Computed values

With DFT (r2SCAN), we obtain for As on N's site next to B on Ga's site in wurtzite GaN (P63mc) (charge 0) a Ga Bader charge (mean of 2 atoms, 3.6 Å from defect centre) of 1.61 e and a Ga Bader charge (mean of 2 atoms, 3.8 Å from defect centre) of 1.60 e. With DFT (r2SCAN), we obtain for a complex of a C-for-O substitution and a vacant O site in beta-gallia (C2/m, No. 12) (charge -2, on the O site with 3 Ga at 1.84 to 1.94 Å and the O site with 4 Ga at 1.87 to 2.07 Å, atom: Ga with 4 O at 1.92 to 2.28 Å and 1 C at 1.93 Å, 1.9 Å from the defect) a ground-state q_Bader(Ga) of 1.65 e and a Δq_Bader(Ga) relative to the pristine bulk of -0.35 e. Calculations on a Zr-for-Ga substitution in zinc-blende gallium monoarsenide (charge +1, atom: Ga with 4 As at 2.44 to 2.48 Å, 4.1 Å from the defect) with DFT (r2SCAN) yield a ground-state q_Bader(Ga) of 0.67 e and a Δq_Bader(Ga) relative to the pristine bulk of 0.00 e. With DFT (r2SCAN), we obtain for Al on Ga's site next to a vacancy of O in InGaZnO4 (P2/m) (Ga and Zn ordered in rows, charge 0, on the O site with 2 Ga at 1.88 to 2.15 Å and 2 Zn at 1.97 Å, atom: Ga with 4 O at 1.95 to 2.23 Å, 1.6 Å from the defect) (remark: the vacancy's electrons may be shared out unevenly) a ground-state q_Bader(Ga) of 1.30 e and a Δq_Bader(Ga) relative to the pristine bulk of -0.63 e.